Simulation summary

1. monoclinic K$_3$CaCe$_2$O$_6$ (C2/m): r2SCAN+U spin polarisation of current 100 %
2. rhombohedral K$_3$Ce$_3$PuS$_8$ (R$\bar{3}$m): r2SCAN+rVV10 spin polarisation of current 100 %
3. RaLa2Mn2O7 (I4/mmm): r2SCAN+U spin polarisation of current 100 %
4. tetragonal BaLa$_2$Mn$_2$O$_7$ (I4/mmm): r2SCAN+U spin polarisation of current 100 %
5. monoclinic MnOAt$_2$ (C2/m): r2SCAN+U+rVV10 spin polarisation of current 2 %
6. Ba3AcMn2O8 (Amm2): r2SCAN+U spin polarisation of current 100 %
7. Rb2CdU2Se6 (C2/m): r2SCAN+rVV10 spin polarisation of current 100 %
8. VW2Se4S2 (P3m1): r2SCAN+rVV10 spin polarisation of current 57 %
9. Rb3Ce2MgS6 (C2/m): r2SCAN+rVV10 spin polarisation of current 100 %
10. hexagonal K$_5$V$_3$Cl$_{12}$ (P$\bar{6}$2m): r2SCAN+U+rVV10 spin polarisation of current 100 %
11. Au2RuCl6 (C2/c): r2SCAN+rVV10 spin polarisation of current -33 %
12. Cs5Ce2F12 (C2/m): r2SCAN+U spin polarisation of current 100 %
13. rhombohedral Cs$_3$Mn$_2$Br$_8$ (R$\bar{3}$m): r2SCAN+U+rVV10 spin polarisation of current 100 %
14. orthorhombic KFeUS$_3$ (Cmcm): DFT (r2SCAN) spin polarisation of current -100 %
15. monoclinic Eu$_2$Mo$_3$O$_{10}$(SeO$_3$)$_2$·H$_2$O (P2$_1$/m): DFT (r2SCAN) spin polarisation of current 99 %
16. orthorhombic CsYbInTe$_3$ (Cmcm): r2SCAN+rVV10 spin polarisation of current 26 %